| Crystal | Symmetry | System | Functional | Result |
|---|---|---|---|---|
| LuAM (Al2Lu4O9) | - | - | DFT-r2SCAN | net magnetic moment μ 0.00 μB per atom |
| In4Se5S | I-4m2 | - | DFT-r2SCAN | E_f -0.69 eV/atom |
| monoclinic Ag23O32Sb7SnTc | #5 | - | DFT-r2SCAN | mass per unit volume 7.56 g/cm^3; E_hull (compound itself excluded from the hull) 86 meV atom⁻¹; cohesive energy (E_coh) 3.66 eV/atom; DOS at the Fermi level 0.00 per eV per atom |
| cubic AlGd3O | #221 | - | DFT-r2SCAN | maximum atomic magnetic moment μ_max 7.02 μB; saturation magnetization 0.00 T; magnitude of the spin polarization at the Fermi level 0.00 %; energy of the lowest non-ferromagnetic order relative to the ferromagnetic state -17 meV per magnetic atom |
| trigonal Au2Ba4O6W | #164 | - | DFT-r2SCAN | mass per unit volume 6.51 g/cm^3; E_hull (compound itself excluded from the hull) 126 meV atom⁻¹; cohesive energy (E_coh) 5.40 eV/atom |
| monoclinic Ca3FeO4 | #8 | - | DFT-r2SCAN | mass per unit volume 3.91 g/cm^3; E_hull (compound itself excluded from the hull) 108 meV atom⁻¹; cohesive energy (E_coh) 5.46 eV/atom |
| V2Mo2O11 | P1 | no spin | r2SCAN+rVV10 | average volume per atom 13.4 Å³/atom |
| La16Rh15In8C | Imm2 | - | DFT-r2SCAN | net magnetic moment μ 0.00 μB per atom |
| La2Th3O | C2/m | - | DFT-r2SCAN | mass per unit volume 9.52 g/cm^3; E_hull (compound itself excluded from the hull) 126 meV atom⁻¹; cohesive energy (E_coh) 5.68 eV/atom; DOS at the Fermi level 0.99 per eV per atom |
| CsAgBr2 | Cmcm | - | r2SCAN+rVV10 | shear modulus 8 GPa; Young's modulus 22 GPa |
| cubic Cs2H6KLu | #225 | - | DFT-r2SCAN | average volume per atom 21.4 Å³/atom |
| orthorhombic AsCs3Se3W | #62 | - | DFT-r2SCAN | mass per unit volume 4.66 g/cm^3; E_hull (compound itself excluded from the hull) -27 meV atom⁻¹; cohesive energy (E_coh) 3.55 eV/atom |